Computed values

Crystal & Case & Theory & Remark & Result \\
\hline
subsurface interstitial F under the Si-terminated hexagonal MoSi2(10-11) surface & 1.4 F atoms/nm², most stable site up to 2.15 Å deep & rev-vdW-DF2 & this method missed its lab check on pure metals & E_abs of F (gas ref. HF − 0.5 H2, exothermic negative) 3.21 eV; ΔE relative to on-surface F 4.44 eV \\
subsurface interstitial O under the Rh(100) surface & 1.7 O atoms/nm², most stable site 2.15 to 4.3 Å deep & RPBE on rescaled rev-vdW-DF2 geometries & the same calculation in rev-vdW-DF2 missed its lab check on pure metals & reaction energy for H2O(g) → O(absorbed) + H2(g) (negative if exothermic) 3.83 eV; ΔE relative to on-surface O 3.17 eV \\
subsurface interstitial H under the Si-terminated C49-TiSi2(021) surface & axes a < c < b, 1.2 H atoms/nm², most stable site up to 2.37 Å deep & BEEF-vdW on rescaled rev-vdW-DF2 geometries & the same calculation in rev-vdW-DF2 missed its lab check on pure metals; the real surface would probably be partly covered by its own adatoms & dissociative absorption energy of gaseous H2 per H atom (negative for exothermic uptake) 0.73 eV; ΔE relative to on-surface H 0.99 eV \\
subsurface interstitial N under the Al-terminated Al3Ti(110) surface & 1.4 N atoms/nm², most stable site 2.15 to 5 Å deep & RPBE on rescaled rev-vdW-DF2 geometries & the same calculation in rev-vdW-DF2 missed its lab check on pure metals & ΔE_abs for NH3(g) → N(abs) + 3/2 H2(g) (negative if exothermic) 0.41 eV; ΔE relative to on-surface N 0.52 eV \\